Calculated properties

Fe$_4$NiIr$_7$ [P$\bar{3}$m1]; r2SCAN; states at Fermi level with spin-orbit coupling 0.92 per eV per atom; cohesive energy with spin-orbit coupling 5.71 eV/atom
Ba$_8$Au$_2$In$_3$ [Cmmm]; r2SCAN; states at Fermi level with spin-orbit coupling 0.93 per eV per atom
In$_3$Sn$_2$ [Immm]; r2SCAN; states at Fermi level with spin-orbit coupling 0.47 per eV per atom
Y$_6$AuBr$_{10}$ [P$\bar{1}$]; r²SCAN+rVV10; states at Fermi level with spin-orbit coupling 0.32 per eV per atom
Ca$_4$In$_5$Sn$_2$ [P2/m]; r2SCAN; states at Fermi level with spin-orbit coupling 0.50 per eV per atom
CaNiAuSi$_2$ [I$\bar{4}$m2]; r2SCAN; states at Fermi level with spin-orbit coupling 0.50 per eV per atom
ZrNiRhIr [Pmmm]; r2SCAN; states at Fermi level with spin-orbit coupling 0.79 per eV per atom; cohesive energy with spin-orbit coupling 6.10 eV/atom
Rh$_2$InTe [P2$_1$/c]; r2SCAN; states at Fermi level with spin-orbit coupling 0.30 per eV per atom
La$_4$IrZn [F$\bar{4}$3m]; r2SCAN; states at Fermi level with spin-orbit coupling 0.69 per eV per atom; cohesive energy with spin-orbit coupling 4.33 eV/atom
PtCuSb [Cmce]; r2SCAN; states at Fermi level with spin-orbit coupling 0.36 per eV per atom
Ba4Bi3ZnO12 [Im-3m]; r2SCAN; states at Fermi level with spin-orbit coupling 0.07 per eV per atom
Sr$_5$PtAu [P2$_1$/m]; r2SCAN; states at Fermi level with spin-orbit coupling 0.72 per eV per atom